DFT results

We ran r2SCAN on LaIn2 in Imma and found that its mean on site force constant (La) is 72 N/m and its mean on site force constant (In) is 73 N/m. We ran r2SCAN on CaHfV2O8 in I-4m2 and found that its mean on site force constant (Ca) is 168 N/m, its mean on site force constant (Hf) is 261 N/m, its mean on site force constant (V) is 804 N/m and its mean on site force constant (O) is 252 N/m. We ran r2SCAN on tetragonal vanadium mononitride in No. 109 and found that its mean on site force constant (V) is 433 N/m and its mean on site force constant (N) is 287 N/m. When trigonal Ba₃SeS₂ in No. 164 is calculated with r2SCAN+rVV10, the mean on site force constant (Ba) is 71 N/m, the mean on site force constant (Se) is 64 N/m and the mean on site force constant (S) is 59 N/m. We ran r2SCAN+rVV10 on orthorhombic Sr₂HfS₄ in No. 55 and found that its mean on site force constant (Sr) is 95 N/m, its mean on site force constant (Hf) is 153 N/m and its mean on site force constant (S) is 111 N/m. When GaCrSnO6 in P42nm is calculated with r2SCAN+U, the mean on site force constant (Ga) is 227 N/m, the mean on site force constant (Cr) is 370 N/m, the mean on site force constant (Sn) is 382 N/m and the mean on site force constant (O) is 227 N/m. We ran r2SCAN+U on TlFe3(SO4)2(OH)6 in R-3m and found that its mean on site force constant (Tl) is 49 N/m, its mean on site force constant (Fe) is 262 N/m, its mean on site force constant (H) is 268 N/m, its mean on site force constant (S) is 1189 N/m and its mean on site force constant (O) is 369 N/m. We ran r2SCAN on hexagonal ScMnSi in No. 189 and found that its mean on site force constant (Sc) is 122 N/m, its mean on site force constant (Mn) is 121 N/m and its mean on site force constant (Si) is 145 N/m. When NdOsSi3 in I4mm is calculated with r2SCAN, the mean on site force constant (Nd) is 116 N/m, the mean on site force constant (Os) is 337 N/m and the mean on site force constant (Si) is 142 N/m. When Sr6Mg23 in Fm-3m is calculated with r2SCAN, the mean on site force constant (Sr) is 43 N/m and the mean on site force constant (Mg) is 46 N/m. When orthorhombic CaZn in No. 63 is calculated with r2SCAN, the mean on site force constant (Ca) is 48 N/m and the mean on site force constant (Zn) is 48 N/m. When α-ZnP2 in P43212 is calculated with r2SCAN, the mean on site force constant (Zn) is 117 N/m and the mean on site force constant (P) is 214 N/m.